First-principles data

## tetragonal Cr2 Ga1 Ru3 (space group P4/mmm, No. 123)
optB88-vdW+SOC results
magnetic moment: 0.5 μB/atom

## rhombohedral Cd2 Mg1 Te7 Zn4 (space group R3m, No. 160)
optB88-vdW results
calculated band gap: 0.9 eV

## monoclinic Fe1 S4 V2 (space group C2/m, No. 12)
DFT-PBEsol results
magnetic moment: 0.1 μB/atom

## Hf5Zn3 (space group P4/mmm), -2% biaxial strain in the (001) plane
DFT (r2SCAN) results
strain normal to the (001) plane: 3.010 %